Formula, Symmetry, Functional, Mean atomic volume [Å³ per atom]
Sc4SbS4, I4/m, optB86b-vdW, 20.9